Computed values

LAK on r²SCAN geometries predicts that a Ga atom (bonded to 4 O; 2.48 Å from the defect) at an O vacancy (charge +2; the missing O was bonded to 1 In and 2 Ga; nearest metals In at 2.3 Å, Ga at 2.5 Å, Zn at 2.9 Å, Ga at 3.1 Å and Ga at 3.5 Å) in low-density amorphous structure of InGaZnO4 at 5.53 grams per cubic centimetre (remark: such values missed their lab check; a learned potential made the glass) has a gallium-71 quadrupolar coupling C_Q of 19.4 MHz.